Calculations on Ga5Al2SbAs6 [R3m] with GFN1-xTB (tight binding) yield a volume of 24.1 Å³/atom.